## Si₆GeCSn₄ in No. 5, (001) plane strained biaxially by -1.2%
DFT (PBEsol) results
lowest optical phonon at the zone centre (negative if imaginary): 59.31 cm⁻¹